{"formula": "Mg₂Ni₃Si Laves phase", "case": "single-crystalline, (10-10) top surface, I ∥ [-12-10], specularity parameter p = 0 at all surfaces", "xc": "r²SCAN + a Boltzmann size-effect model", "remark": "not checked against measurements; its bulk resistivity comes from a calculation that missed its lab check", "electrical resistivity at T = 295 K for a square cross-section interconnect line with 5 nm width [μΩ·cm]": 91.7, "electrical resistivity at T = 295 K for a square cross-section interconnect line with 10 nm width [μΩ·cm]": 58.6, "electrical resistivity at T = 295 K for a square cross-section interconnect line with 20 nm width [μΩ·cm]": 41.0}
{"formula": "CH₃C(CH₂)OH(a) → CH₃C(CH)OH(a) + H(a) on the Ir(211) facet", "xc": "r²SCAN+rVV10//rev-vdW-DF2", "remark": "not checked against measurements", "ΔE_rxn (species adsorbed separately) [eV]": -0.39}